{"compound": "CrW", "space_group": "Imma, No. 74", "system": "(001) slab, 8.5 Å film", "method": "DFT-HSE06", "work function [eV]": 4.88}
{"compound": "AuVZr₂N", "space_group": "P4/mmm, No. 123", "system": "Cr_V, 25% Cr", "method": "SOGGA", "mean density of states in a window of roughly ±0.4 eV centred on E_F [states/eV per atom]": 0.651, "spin polarisation of the electronic states near the Fermi level [%]": 1.21, "net spin magnetization integrated over the cell [μB]": 0.626, "largest atomic spin magnetic moment [μB]": 0.838}
{"compound": "Ca₅Sr₂Ba₅", "space_group": "C2/m, No. 12", "system": "Sc_Sr, 1 in 6", "method": "DFT-r2SCAN", "cell length a [angstrom]": 14.10, "cell length b [angstrom]": 6.670, "lattice parameter c [angstrom]": 13.98, "avg. dopant–NN distance (14 neighbors) [angstrom]": 4.208, "change in cell volume per atom [%]": -2.828}
{"compound": "Co4W2SiGe3", "space_group": "Amm2", "method": "DFT-r2SCAN", "bulk elastic modulus [GPa]": 207}
{"compound": "NiMnSTe", "space_group": "R3m, No. 160", "system": "two-dimensional (2D) nanosheet, 2 layers", "method": "DFT (LDA)", "net magnetization [Bohr magnetons per atom]": 0.83}
{"compound": "Sr2Pt3AuGe4", "space_group": "P-4m2", "method": "DFT-r2SCAN", "cell length a [angstrom]": 4.469, "lattice parameter c [angstrom]": 10.06}
{"compound": "Sr2ZrO4", "space_group": "Pbam", "system": "(010) surface, 10.2 Å film", "method": "DFT-HSE06", "⟨d_NN⟩ [angstrom]": 2.176, "film thickness (nucleus to nucleus) [angstrom]": 8.708, "shortest nearest-neighbor distance [angstrom]": 2.031}
{"compound": "Pt5Ge2", "space_group": "C2/c", "system": "(110) surface, 9.9 Å film", "method": "HISS", "calculated band gap E_g [eV]": 0.00}
{"compound": "Ca2MnO3", "space_group": "Immm", "method": "DFT-HSE06", "calculated band gap E_g [eV]": 3.27}
{"compound": "AlCo₂Ge₂", "space_group": "C2/m, No. 12", "method": "mBEEF", "calculated band gap E_g [eV]": 0.00}
{"compound": "ZnRh₅Sc₂B₂", "space_group": "P4/mbm, No. 127", "method": "WC", "mean density of states in a window of roughly ±0.4 eV centred on E_F [states/eV per atom]": 0.367}
{"compound": "Sn₅SiGe₆", "space_group": "P1, No. 1", "system": "Bi_Sn (next to 3 Ge and 1 Sn), 1 in 10", "method": "DFT-HSE06", "remark": "doubtful: it includes the strain energy of another functional's geometry", "ΔE_sub [eV]": 0.79}